Relaxed structures from a DFT study of interstitial O near the interface of Hf0.5Zr0.5O2/SiO2 on Si(001)

They can include metastable forms and reference structures, such as a clean host or a free molecule. Learned potentials proposed many of the starting structures, and made any amorphous part.

A periodic cell (H4Hf17O131Si122Zr16), relaxed in r2SCAN:
290
Lattice="10.8885 0 0 0 10.8885 0 1.0861 -0.355 38.0228" pbc="T T T"
O 2.87 2.761 0.136
O 8.338 8.141 0.191
Si 4.05 3.887 0.276
Si 9.48 9.299 0.252
Si 1.611 1.76 0.416
Si 2.03 7.083 0.376
Si 4.13 9.42 0.411
Si 7.224 6.997 0.496
Si 7.533 1.831 0.566
Si 9.209 3.613 0.596
Si 0.268 8.188 1.536
Si 2.856 0.087 1.61
Si 5.699 2.822 1.646
Si 8.514 0.056 1.71
Si 3.059 5.5 1.718
Si 5.661 8.231 1.738
Si 0.128 2.803 1.85
Si 8.341 5.419 1.796
Si 4.301 1.418 2.972
Si 9.815 6.835 2.995
Si 1.558 9.57 2.996
Si 7.063 9.612 3.042
Si 1.59 4.197 3.068
Si 4.372 6.842 3.128
Si 9.812 1.334 3.192
Si 6.956 4.142 3.157
Si 5.663 0.071 4.382
Si 8.38 2.748 4.441
Si 2.962 2.782 4.375
Si 0.249 5.534 4.439
Si 2.944 8.232 4.386
Si 8.437 8.211 4.367
Si 0.291 -0.007 4.492
Si 5.681 5.511 4.534
Si 1.641 1.419 5.789
Si 7.013 1.407 5.785
Si 4.286 4.127 5.803
Si 9.768 4.137 5.774
Si 1.602 6.89 5.785
Si 7.093 6.883 5.806
Si 9.769 9.545 5.796
Si 4.318 9.588 5.763
Si 8.399 0.046 7.118
Si 0.252 2.779 7.135
Si 5.674 2.779 7.144
Si 2.949 5.521 7.138
Si 5.699 8.241 7.14
Si 2.988 0.068 7.162
Si 8.432 5.5 7.166
Si 0.241 8.209 7.166
Si 4.35 1.431 8.531
Si 9.755 1.414 8.481
Si 7.041 4.134 8.503
Si 1.6 4.167 8.498
Si 4.334 6.86 8.498
Si 9.781 6.861 8.545
Si 1.607 9.579 8.502
Si 7.065 9.598 8.511
Si 11.096 0.032 9.834
Si 2.993 2.839 9.849
Si 5.736 0.082 9.876
Si 8.394 2.767 9.862
Si 5.692 5.5 9.869
Si 11.143 5.502 9.893
Si 2.994 8.237 9.862
Si 8.403 8.229 9.89
Si 1.599 1.432 11.083
Si 9.733 4.147 11.21
Si 1.633 6.881 11.228
Si 7.027 6.868 11.243
Si 4.398 9.592 11.207
Si 7.069 1.421 11.295
Si 4.364 4.161 11.284
Si 9.743 9.595 11.276
Si 3.016 0.149 12.411
Si 11.107 2.715 12.448
Si 8.388 5.522 12.598
Si 3.022 5.581 12.616
Si 11.155 8.238 12.585
Si 8.367 0.025 12.706
Si 5.726 2.79 12.677
Si 5.718 8.24 12.652
Si 1.599 4.095 13.711
Si 1.708 9.68 13.751
Si 4.33 1.369 13.95
Si 9.804 1.406 13.942
Si 9.784 6.886 13.948
Si 7.06 4.184 14.059
Si 4.296 6.982 14.084
Si 7.039 9.55 14.17
Si 10.994 5.23 15.047
Si 0.598 0.288 15.141
Si 2.696 2.592 15.095
Si 8.752 3.025 15.25
Si 3.287 8.83 15.249
Si 5.925 5.845 15.335
Si 5.122 10.451 15.268
Si 8.304 7.942 15.479
O 1.612 1.483 15.608
O 9.906 4.129 15.651
O 7.133 6.85 15.785
H 0.925 5.849 16.107
O 3.143 3.354 16.464
O 11.23 10.379 16.549
O 8.185 2.218 16.567
H 5.402 0.003 16.665
O 2.448 8.698 16.693
O 5.231 5.47 16.758
O 8.97 8.243 16.963
Si 1.33 9.546 17.544
O 6.14 3.263 17.791
Si 7.513 2.449 18.014
Si 2.635 3.508 17.994
O 1.136 4.134 18.042
O 10.433 6.266 17.978
Si 5.317 4.617 18.112
O 9.179 4.222 18.216
Si 9.859 7.754 18.238
O 11.196 8.642 18.402
Si 10.681 4.82 18.633
O 2.152 10.459 18.587
O 2.69 2.101 18.749
O 3.801 4.425 18.662
O 7.109 1.151 18.851
O 8.689 3.095 19.009
O 6.168 5.353 19.271
Si 2.098 0.856 19.568
O 8.994 7.772 19.635
O 11.433 1.213 19.902
O 6.623 9.875 20.059
Si 7.427 0.396 20.245
O 10.788 4.826 20.224
O 9.056 0.281 20.353
O 2.923 0.6 20.925
Si 6.374 5.136 20.855
Si 10.323 1.007 21.035
Si 9.196 7.996 21.237
O 5.239 4.122 21.447
O 7.801 4.602 21.353
Hf 5.934 8.716 21.448
O 6.265 6.636 21.478
O 10.364 8.98 21.549
O 7.01 1.112 21.627
O 3.219 5.731 21.727
Zr 9.771 4.453 21.833
O 10.007 2.405 21.872
O 4.041 8.224 21.933
O 9.389 6.598 22.092
O 7.851 8.512 22.091
O 2.833 3.118 22.234
Si 3.869 4.342 22.248
O 1.466 7.622 22.242
O 10.928 0.267 22.357
Si 2.948 7.149 22.442
O 5.292 10.286 22.633
Hf 3.153 1.01 22.836
O 11.31 4.767 23.18
Zr 11.516 9.215 23.166
Zr 7.601 6.562 23.303
O 2.514 9.949 23.333
Hf 6.55 0.824 23.557
O 4.894 1.949 23.626
O 1.568 1.772 23.768
O 3.834 4.576 23.906
O 6.448 4.985 23.871
Hf 10.407 1.524 23.965
O 8.381 1.935 23.996
O 8.872 4.825 23.965
O 5.848 7.598 23.996
O 3.302 7.178 24.111
Hf 1.841 3.783 24.227
Zr 4.382 9.182 24.187
Zr 10.419 5.992 24.791
O 8.68 7.394 24.816
O 11.434 7.815 24.751
O 10.6 10.615 24.792
O 6.237 10.123 24.914
Hf 5.028 5.929 25.022
O 3.703 0.302 25.108
Zr 7.507 3.582 25.051
O 10.974 3.05 25.3
O 1.381 5.445 25.517
O 6.575 1.649 25.581
Zr 4.538 2.2 25.798
O 2.687 2.981 25.961
O 5.58 4.012 25.978
Hf 2.126 7.29 26.075
O 3.693 8.736 26.109
O 6.665 6.279 26.366
O 3.755 6.014 26.564
O 8.612 9.713 26.569
O 9.766 5.972 26.667
Hf 8.282 7.555 26.826
Hf 10.51 10.416 26.845
Zr 6.814 10.615 26.799
O 1.438 0.762 26.921
O 1.251 9.102 26.937
O 7.982 3.728 26.959
Zr 3.005 10.452 26.979
O 9.911 1.445 27.115
Hf 0.901 2.7 27.21
O 4.702 0.853 27.405
O 6.499 8.777 27.626
Zr 6.472 4.902 27.934
O 1.869 6.845 28.112
O 9.938 7.899 28.108
O 7.271 1.109 28.242
O 10.37 3.903 28.266
O 2.219 3.737 28.394
Hf 8.857 2.487 28.459
O 4.882 3.618 28.481
Zr 3.335 5.446 28.56
O 7.998 6.156 28.6
Hf 9.93 5.843 28.831
O 5.193 6.376 28.925
O 10.582 10.314 28.937
O 2.751 9.684 28.96
Zr 11.687 8.492 29.061
Zr 5.595 1.85 29.272
O 0.888 1.844 29.431
O 7.273 3.449 29.47
Hf 5.763 8.304 29.463
O 5.396 10.446 29.726
O 3.71 1.474 29.961
O 11.048 6.908 30.208
Hf 2.331 2.931 30.285
O 9.23 1.861 30.353
O 2.894 5.063 30.457
O 7.369 8.183 30.463
Hf 3.594 10.336 30.599
Zr 10.863 0.47 30.673
O 9.524 4.662 30.807
O 4.401 8.446 30.972
O 11.772 9.344 30.982
O 5.816 2.502 31.326
Zr 7.895 3.238 31.489
O 1.954 0.847 31.689
O 1.022 3.664 31.723
Si 10.554 4.493 32.031
Si 7.696 8.401 32.029
O 3.469 3.338 32.168
O 7.064 4.95 32.162
Hf 11.148 7.846 32.232
O 2.382 7.195 32.339
O 9.157 7.845 32.3
O 9.862 0.109 32.398
O 7.449 9.952 32.394
Si 4.814 2.582 32.609
Zr 2.494 5.159 32.565
O 7.77 1.701 32.73
O 11.205 5.797 32.715
O 3.202 9.823 32.776
O 6.487 7.599 32.86
Si 8.382 0.243 33.027
O 4.266 1.095 32.994
Hf 4.048 7.941 33.034
Si 2.747 0.463 33.08
O 9.741 3.587 33.145
O 4.723 5.94 33.056
Si 6.37 5.946 33.195
O 5.432 3.316 33.929
O 11.199 8.715 34.012
O 1.93 0.773 34.405
O 2.419 5.217 34.529
O 8.226 0.064 34.649
O 7.189 5.84 34.603
Si 9.975 3.44 34.804
O 3.402 7.637 34.898
O 11.501 2.881 35.142
O 8.78 2.513 35.336
O 9.26 7.476 35.329
O 3.478 2.558 35.411
O 9.638 4.916 35.361
Si 10.753 8.154 35.45
Si 1.953 1.96 35.523
Si 5.105 2.816 35.462
Si 2.437 6.481 35.541
O 6.187 1.588 35.628
Si 8.492 6.068 35.562
Si 7.798 1.254 35.656
O 11.818 7 35.841
O 5.44 3.842 36.688
O 10.81 9.258 36.673
O 1.872 1.288 36.997
O 2.887 5.924 37.001
O 7.883 6.012 37.068
O 8.162 0.807 37.156
H 5.864 9.636 37.222
H 10.782 3.684 37.29
O 4.134 7.929 37.956

A periodic cell (H4Hf17O131Si122Zr16, charge +1, net moment 1 μB), relaxed in r2SCAN:
290
Lattice="10.8885 0 0 0 10.8885 0 1.0861 -0.355 38.0228" pbc="T T T"
O 2.853 2.736 0.163
O 8.321 8.117 0.22
Si 9.465 9.272 0.25
Si 4.033 3.86 0.274
Si 1.59 1.735 0.402
Si 2.011 7.049 0.361
Si 4.113 9.393 0.41
Si 7.207 6.967 0.487
Si 7.515 1.802 0.552
Si 9.19 3.584 0.593
Si 0.248 8.149 1.543
Si 2.831 0.055 1.613
Si 8.485 0.024 1.713
Si 5.678 2.783 1.652
Si 3.03 5.465 1.724
Si 5.638 8.195 1.743
Si 8.316 5.382 1.801
Si 0.102 2.766 1.854
Si 4.275 1.38 2.971
Si 9.79 6.796 2.993
Si 1.533 9.534 2.995
Si 7.039 9.574 3.041
Si 1.564 4.157 3.067
Si 4.344 6.807 3.126
Si 9.784 1.297 3.192
Si 6.929 4.104 3.158
Si 5.633 0.028 4.389
Si 2.933 2.737 4.384
Si 0.215 5.488 4.448
Si 2.913 8.192 4.395
Si 8.407 8.167 4.375
Si 8.351 2.707 4.451
Si 5.645 5.467 4.54
Si 0.258 10.836 4.498
Si 1.607 1.371 5.792
Si 6.984 1.36 5.789
Si 4.255 4.08 5.808
Si 9.734 4.091 5.782
Si 1.57 6.844 5.788
Si 7.059 6.836 5.807
Si 4.288 9.544 5.767
Si 9.737 9.497 5.8
Si 8.362 -0.008 7.131
Si 0.215 2.727 7.147
Si 2.91 5.466 7.15
Si 2.952 0.016 7.174
Si 5.642 2.729 7.155
Si 8.391 5.449 7.179
Si 0.204 8.158 7.179
Si 5.662 8.189 7.151
Si 4.316 1.378 8.533
Si 9.716 1.361 8.488
Si 1.558 4.113 8.508
Si 7.002 4.083 8.518
Si 4.296 6.803 8.502
Si 1.569 9.528 8.512
Si 7.028 9.539 8.52
Si 9.743 6.804 8.551
Si 5.694 0.023 9.888
Si 11.053 -0.02 9.854
Si 8.358 2.711 9.881
Si 2.955 2.781 9.857
Si 5.644 5.442 9.892
Si 11.093 5.441 9.914
Si 2.945 8.168 9.872
Si 8.363 8.164 9.906
Si 1.564 1.38 11.093
Si 9.69 4.085 11.24
Si 1.581 6.816 11.245
Si 4.349 9.52 11.198
Si 7.029 1.363 11.3
Si 4.304 4.103 11.3
Si 6.991 6.798 11.26
Si 9.704 9.528 11.283
Si 2.956 0.06 12.415
Si 11.094 2.669 12.486
Si 8.33 5.44 12.646
Si 5.669 8.178 12.65
Si 11.101 8.166 12.614
Si 8.333 -0.036 12.708
Si 5.672 2.726 12.679
Si 2.948 5.507 12.653
Si 1.535 4.05 13.816
Si 1.662 9.6 13.777
Si 4.277 1.284 13.916
Si 9.811 1.31 13.929
Si 9.732 6.816 13.98
Si 6.98 4.089 14.096
Si 4.238 6.927 14.071
Si 6.981 9.499 14.149
Si 2.676 2.49 15.113
Si 0.571 0.188 15.215
Si 8.718 2.901 15.217
Si 10.903 5.177 15.171
Si 3.263 8.77 15.268
Si 5.084 10.403 15.266
Si 5.831 5.788 15.36
Si 8.215 7.897 15.463
O 1.593 1.387 15.641
O 9.752 4.094 15.677
O 7.063 6.782 15.747
H 0.772 5.806 16.273
O 3.273 3.204 16.443
O 8.314 2.021 16.544
O 11.203 10.251 16.604
H 5.378 -0.029 16.654
O 2.468 8.636 16.722
O 5.108 5.525 16.804
O 8.819 8.257 16.947
O 6.471 3.484 17.475
Si 1.252 9.326 17.582
O 11.357 3.775 17.81
Si 7.746 2.618 17.941
O 9.708 5.986 17.915
Si 2.931 3.262 18.023
Si 5.498 4.612 18.077
Si 9.653 7.588 18.185
O 11.155 8.195 18.189
O 1.717 4.333 18.356
O 2.729 1.774 18.557
O 8.895 3.54 18.599
Si 10.131 4.58 18.611
O 4.171 3.99 18.742
O 1.92 10.187 18.773
O 7.207 1.524 18.969
O 6.277 5.392 19.247
Si 2.07 0.708 19.574
O 8.924 7.838 19.628
O 0.59 1.278 19.922
O 6.636 10.089 20.017
O 10.595 4.87 20.11
O 9.087 0.398 20.342
Si 7.465 0.589 20.266
Si 6.442 5.206 20.849
O 2.941 0.569 20.918
Si 10.359 1.087 21.049
Si 9.206 8.078 21.217
O 7.856 4.616 21.317
O 5.298 4.211 21.446
O 6.355 6.724 21.44
Hf 5.989 8.838 21.372
O 10.415 9.028 21.479
O 7.063 1.238 21.676
O 3.264 5.789 21.695
O 10.06 2.487 21.88
Zr 9.809 4.54 21.852
O 4.123 8.278 21.922
O 9.389 6.685 22.084
O 7.877 8.639 22.072
O 2.892 3.162 22.195
Si 3.912 4.401 22.223
O 1.533 7.7 22.188
O 10.928 0.313 22.362
Si 3.008 7.21 22.41
O 5.357 10.342 22.615
Hf 3.185 1.064 22.824
Zr 0.668 9.258 23.127
O 11.37 4.864 23.163
Zr 7.623 6.659 23.322
O 2.548 10 23.318
Hf 6.588 0.883 23.58
O 4.924 1.998 23.629
O 1.597 1.835 23.738
O 3.864 4.633 23.881
O 6.491 5.056 23.851
Hf 10.438 1.574 23.975
O 8.421 1.998 24.013
O 8.909 4.899 23.961
O 5.886 7.648 24.023
O 3.34 7.229 24.083
Hf 1.879 3.843 24.21
Zr 4.425 9.229 24.162
O 11.48 7.86 24.713
O 10.639 -0.228 24.787
Zr 10.454 6.048 24.798
O 8.724 7.466 24.825
O 6.258 10.17 24.918
Zr 7.541 3.646 25.044
Hf 5.058 5.973 25.01
O 3.724 0.358 25.092
O 11.008 3.117 25.282
O 1.416 5.494 25.519
O 6.606 1.7 25.587
Zr 4.568 2.245 25.799
O 2.717 3.035 25.942
O 5.61 4.062 25.952
Hf 2.162 7.342 26.056
O 3.724 8.787 26.084
O 6.705 6.312 26.359
O 3.788 6.067 26.553
O 8.637 9.761 26.575
O 9.797 6.017 26.67
Zr 6.833 -0.239 26.805
Hf 8.308 7.602 26.835
Hf 10.537 10.464 26.832
O 1.467 0.812 26.91
O 1.273 9.142 26.922
O 8.01 3.769 26.955
Zr 3.029 10.495 26.959
O 9.94 1.497 27.093
Hf 0.926 2.75 27.191
O 4.731 0.879 27.397
O 6.529 8.805 27.624
Zr 6.498 4.939 27.923
O 1.899 6.891 28.099
O 9.958 7.937 28.117
O 7.3 1.142 28.241
O 10.396 3.942 28.263
Hf 8.883 2.524 28.45
O 4.91 3.635 28.445
O 2.246 3.77 28.381
Zr 3.353 5.485 28.54
O 8.02 6.189 28.601
Hf 9.951 5.878 28.83
O 5.211 6.402 28.916
O 2.774 9.719 28.944
O 10.61 10.355 28.925
Zr 11.711 8.529 29.049
Zr 5.618 1.883 29.26
O 0.905 1.881 29.425
O 7.292 3.479 29.464
Hf 5.781 8.329 29.455
O 5.417 10.468 29.714
O 3.733 1.504 29.953
O 11.076 6.939 30.205
O 9.249 1.893 30.348
Hf 2.353 2.961 30.27
O 2.919 5.094 30.443
O 7.383 8.197 30.459
Hf 3.615 10.364 30.584
Zr 10.883 0.503 30.661
O 9.539 4.691 30.808
O 4.418 8.472 30.968
O 0.903 9.375 30.974
O 5.835 2.527 31.322
Zr 7.913 3.261 31.478
O 1.974 0.875 31.679
O 1.042 3.697 31.712
Si 10.572 4.519 32.027
Si 7.709 8.424 32.022
O 3.485 3.365 32.158
O 7.079 4.971 32.158
Hf 11.161 7.873 32.215
O 2.394 7.226 32.335
O 9.171 7.871 32.299
O 9.879 0.129 32.386
O 7.46 9.977 32.377
Zr 2.511 5.188 32.539
Si 4.828 2.608 32.599
O 7.789 1.727 32.731
O 11.218 5.825 32.712
O 3.22 9.849 32.772
O 6.503 7.623 32.861
Si 8.397 0.264 33.008
O 4.279 1.125 32.998
O 4.734 5.964 33.042
Hf 4.061 7.967 33.025
Si 2.763 0.487 33.068
O 9.764 3.605 33.143
Si 6.38 5.969 33.183
O 5.436 3.338 33.931
O 11.208 8.724 34.016
O 1.936 0.788 34.392
O 2.43 5.22 34.511
O 8.24 0.072 34.633
O 7.19 5.851 34.599
Si 9.985 3.449 34.796
O 3.416 7.642 34.899
O 11.508 2.892 35.154
O 8.794 2.519 35.341
O 9.265 7.476 35.342
O 3.484 2.559 35.428
O 9.643 4.919 35.368
Si 10.762 8.15 35.441
Si 1.956 1.966 35.512
Si 5.109 2.818 35.451
Si 2.447 6.481 35.52
Si 7.807 1.259 35.635
O 6.196 1.596 35.62
Si 8.493 6.067 35.55
O 11.832 7.004 35.845
O 5.434 3.826 36.703
O 10.803 9.241 36.686
O 1.863 1.28 36.987
O 2.885 5.903 36.986
O 8.155 0.795 37.141
O 7.877 5.997 37.06
H 5.849 9.61 37.225
H 10.774 3.664 37.296
O 4.115 7.902 37.974

A periodic cell (H4Hf17O131Si122Zr16, charge -1, net moment 1 μB), relaxed in r2SCAN:
290
Lattice="10.8885 0 0 0 10.8885 0 1.0861 -0.355 38.0228" pbc="T T T"
O 2.873 2.727 0.143
O 8.337 8.111 0.195
Si 4.052 3.854 0.286
Si 9.482 9.267 0.257
Si 1.612 1.729 0.419
Si 2.027 7.048 0.378
Si 4.127 9.388 0.425
Si 7.223 6.967 0.497
Si 7.53 1.796 0.57
Si 9.204 3.576 0.605
Si 0.263 8.148 1.541
Si 2.848 0.051 1.619
Si 8.506 0.018 1.714
Si 5.695 2.781 1.655
Si 3.051 5.462 1.722
Si 5.656 8.192 1.747
Si 8.332 5.383 1.799
Si 0.124 2.762 1.857
Si 4.293 1.378 2.982
Si 9.807 6.794 3.002
Si 1.55 9.529 3.003
Si 1.584 4.157 3.075
Si 4.364 6.801 3.134
Si 7.057 9.572 3.05
Si 9.805 1.292 3.197
Si 6.949 4.102 3.162
Si 5.652 0.025 4.39
Si 2.95 2.738 4.385
Si 8.37 2.703 4.445
Si 0.238 5.49 4.446
Si 2.933 8.188 4.392
Si 8.426 8.166 4.376
Si 5.667 5.464 4.54
Si 0.278 10.835 4.5
Si 1.628 1.371 5.798
Si 7.002 1.363 5.791
Si 4.274 4.08 5.814
Si 9.758 4.087 5.78
Si 1.59 6.846 5.794
Si 7.079 6.835 5.813
Si 4.305 9.541 5.772
Si 9.755 9.497 5.807
Si 8.382 -0.002 7.126
Si 0.236 2.727 7.146
Si 2.933 5.472 7.148
Si 5.681 8.189 7.149
Si 2.972 0.016 7.172
Si 5.657 2.726 7.154
Si 8.417 5.445 7.167
Si 0.226 8.159 7.178
Si 4.332 1.375 8.544
Si 9.738 1.359 8.493
Si 1.587 4.114 8.507
Si 7.026 4.081 8.508
Si 4.314 6.809 8.512
Si 9.763 6.8 8.548
Si 1.59 9.531 8.518
Si 7.044 9.548 8.515
Si 5.709 0.017 9.892
Si 11.078 -0.019 9.856
Si 8.369 2.706 9.871
Si 2.974 2.782 9.861
Si 5.679 5.445 9.874
Si 11.12 5.439 9.9
Si 2.967 8.182 9.881
Si 8.385 8.176 9.883
Si 1.57 1.391 11.111
Si 9.712 4.08 11.216
Si 1.599 6.82 11.241
Si 7.008 6.827 11.239
Si 4.369 9.531 11.235
Si 7.05 1.35 11.305
Si 4.357 4.1 11.288
Si 9.721 9.528 11.281
Si 2.981 0.095 12.436
Si 11.054 2.652 12.496
Si 3.004 5.516 12.606
Si 8.374 5.476 12.575
Si 11.113 8.169 12.611
Si 8.35 -0.044 12.717
Si 5.707 2.714 12.689
Si 5.693 8.168 12.675
Si 1.584 4.043 13.707
Si 1.661 9.622 13.77
Si 4.3 1.311 13.977
Si 9.776 1.306 13.963
Si 7.04 4.158 14.005
Si 9.743 6.801 13.978
Si 4.256 6.898 14.093
Si 7.024 9.485 14.178
Si 2.64 2.523 15.106
Si 11.025 5.19 15.082
Si 0.542 0.202 15.21
Si 3.278 8.772 15.238
Si 5.112 10.39 15.274
Si 5.858 5.726 15.373
Si 8.227 7.839 15.498
O 1.581 1.388 15.624
O 10.033 3.983 15.609
Si 8.455 3.557 15.775
O 6.959 6.861 15.769
H 0.922 5.842 16.156
O 3.039 3.336 16.448
O 8.248 2.122 16.551
O 11.211 10.243 16.595
H 5.385 -0.071 16.675
O 5.144 5.242 16.741
O 2.489 8.631 16.7
O 7.843 4.409 17.012
O 8.916 8.066 16.976
Si 1.294 9.349 17.56
Si 7.803 2.89 18.011
Si 2.559 3.397 17.998
O 10.081 5.898 18.009
O 1.033 3.944 18.103
Si 5.267 4.526 18.189
Si 9.803 7.473 18.213
O 6.137 3.182 18.251
O 11.229 8.246 18.251
O 2.681 1.904 18.593
O 3.716 4.303 18.691
Si 10.496 4.482 18.713
O 2.006 10.246 18.704
O 9.279 3.412 18.768
O 7.649 1.52 18.957
O 5.963 5.531 19.276
Si 2.078 0.753 19.529
O 9.027 7.72 19.65
O 11.45 1.222 19.892
O 6.667 10.13 19.993
Si 7.556 0.615 20.239
O 10.83 4.864 20.26
O 9.112 0.211 20.587
Si 6.376 5.213 20.802
O 2.942 0.588 20.884
Si 10.4 1.014 21.076
O 7.836 4.633 21.17
Si 9.239 8.009 21.233
Hf 6.027 8.835 21.293
O 5.305 4.167 21.471
O 6.341 6.696 21.495
O 7.051 1.279 21.636
O 10.418 8.978 21.569
O 3.29 5.77 21.71
Zr 9.764 4.474 21.799
O 10.076 2.414 21.913
O 4.174 8.26 21.956
O 7.881 8.581 22.034
O 9.401 6.628 22.131
O 2.86 3.158 22.191
Si 3.913 4.368 22.226
O 1.579 7.69 22.19
O 11.103 0.301 22.367
Si 3.049 7.192 22.417
O 5.443 10.284 22.588
Hf 3.153 1.054 22.784
Zr 0.715 9.24 23.14
O 11.324 4.8 23.178
Zr 7.6 6.614 23.311
O 2.611 9.982 23.315
Hf 6.601 0.882 23.514
O 4.9 1.947 23.592
O 1.629 1.83 23.792
O 3.867 4.586 23.894
O 6.477 5.004 23.867
Hf 10.464 1.562 23.961
O 8.439 1.97 24.022
O 8.882 4.865 23.961
O 3.36 7.194 24.093
O 5.901 7.6 24.094
Zr 4.475 9.198 24.143
Hf 1.871 3.839 24.212
O 11.49 7.846 24.718
Zr 10.444 6.035 24.751
O 8.719 7.446 24.815
O 10.646 10.646 24.785
O 6.276 10.164 24.9
Hf 5.058 5.932 25.03
O 3.737 0.333 25.121
Zr 7.547 3.617 25.06
O 11.006 3.08 25.301
O 1.404 5.483 25.503
O 6.596 1.691 25.556
Zr 4.556 2.217 25.756
O 2.717 3.03 25.963
O 5.611 4.034 25.995
Hf 2.166 7.322 26.053
O 3.73 8.763 26.074
O 6.712 6.286 26.381
O 3.781 6.039 26.566
O 9.796 5.999 26.646
O 8.651 9.742 26.566
Zr 6.855 -0.24 26.773
Hf 8.319 7.578 26.814
Hf 10.553 10.44 26.824
O 1.479 0.787 26.924
O 1.289 9.124 26.925
O 8.015 3.747 26.974
Zr 3.054 10.474 26.953
O 9.95 1.466 27.114
Hf 0.941 2.725 27.192
O 4.735 0.898 27.401
O 6.527 8.816 27.616
Zr 6.508 4.924 27.944
O 1.893 6.866 28.099
O 9.976 7.921 28.096
O 7.301 1.135 28.231
O 10.407 3.922 28.261
O 2.246 3.763 28.396
Hf 8.895 2.506 28.453
O 4.907 3.664 28.517
Zr 3.367 5.472 28.553
O 8.042 6.168 28.61
Hf 9.972 5.864 28.805
O 5.22 6.412 28.922
O 2.795 9.69 28.95
O 10.622 10.333 28.931
Zr 0.836 8.512 29.047
Zr 5.62 1.872 29.257
O 0.917 1.864 29.439
Hf 5.789 8.338 29.448
O 7.304 3.457 29.475
O 5.422 10.471 29.726
O 3.736 1.491 29.959
O 11.076 6.929 30.202
Hf 2.364 2.953 30.275
O 9.258 1.867 30.352
O 2.913 5.093 30.456
O 7.393 8.202 30.451
Hf 3.616 10.353 30.591
Zr 10.894 0.484 30.662
O 9.555 4.664 30.81
O 4.435 8.468 30.976
O 0.925 9.358 30.976
O 5.849 2.503 31.33
Zr 7.927 3.242 31.481
O 1.985 0.855 31.689
O 1.056 3.675 31.728
Si 10.585 4.499 32.032
Si 7.721 8.413 32.016
O 3.505 3.357 32.157
O 7.091 4.955 32.158
Hf 11.174 7.858 32.215
O 2.406 7.212 32.339
O 9.183 7.858 32.289
O 9.893 0.11 32.392
O 7.474 9.963 32.387
Si 4.843 2.593 32.606
Zr 2.522 5.172 32.551
O 7.807 1.71 32.736
O 11.231 5.81 32.71
O 3.232 9.835 32.783
O 6.52 7.607 32.854
Si 8.413 0.249 33.019
O 4.288 1.113 33.005
O 4.75 5.951 33.047
Hf 4.074 7.953 33.027
Si 2.773 0.472 33.079
O 9.777 3.592 33.151
Si 6.396 5.954 33.185
O 5.45 3.324 33.935
O 11.215 8.713 34.012
O 1.947 0.775 34.401
O 2.447 5.214 34.519
O 8.255 0.06 34.642
O 7.208 5.841 34.598
Si 9.999 3.438 34.807
O 3.43 7.634 34.898
O 11.524 2.881 35.154
O 8.807 2.507 35.342
O 9.278 7.467 35.331
O 3.498 2.549 35.421
O 9.656 4.911 35.37
Si 10.773 8.144 35.445
Si 1.972 1.953 35.525
Si 5.125 2.808 35.462
Si 2.463 6.476 35.532
Si 7.822 1.247 35.649
O 6.211 1.582 35.618
Si 8.507 6.06 35.56
O 11.843 6.994 35.834
O 5.453 3.818 36.703
O 10.82 9.235 36.682
O 1.883 1.268 36.994
O 2.898 5.903 36.993
O 8.172 0.789 37.15
O 7.888 5.996 37.062
H 5.863 9.605 37.237
H 10.778 3.642 37.299
O 4.131 7.899 37.968
